DFT results

orthorhombic Ba$_2$Pb (Pnma, #62), (001) surface plane, 10.6 Å thick film / rev-vdW-DF2 (remark: doubtful: it includes the strain energy of another functional's geometry) / γ$_{surf}$ 0.6 J/m²
monoclinic Cd$_2$P$_3$I (C2/c, #15), (010) surface plane, 9.3 Å thick film / HSEsol (remark: doubtful: it includes the strain energy of another functional's geometry) / γ$_{surf}$ 0.8 J/m²
monoclinic InAu$_2$SnBi (C2/m, #12), (001) surface plane, 8.1 Å thick film / r2SCAN+rVV10 (remark: doubtful: it includes the strain energy of another functional's geometry) / γ$_{surf}$ 0.5 J/m²
monoclinic Mg$_2$ZrO$_4$ (C2/m, #12), (010) surface plane, 8.3 Å thick film / MACE-MPA-0 (machine-learned potential) / γ$_{surf}$ 1.2 J/m²
Nb$_2$Ni$_3$Si Laves phase, (10-10) surface plane, 4.2 Å thick film / r2SCAN / γ$_{surf}$ 2.6 J/m²
cubic Zr2C (Fd-3m), (001) surface, 4.7 Å film / HSE06 (remark: doubtful: it includes the strain energy of another functional's geometry) / γ$_{surf}$ 1.8 J/m²
cubic HfNbMnCo (F-43m, #216), (110) surface plane, 4.3 Å thick film / r2SCAN / γ$_{surf}$ 2.1 J/m²
Cs2Li3Br5 (C2/m), (010) surface, 4.3 Å film / PBEsol / γ$_{surf}$ 0.1 J/m²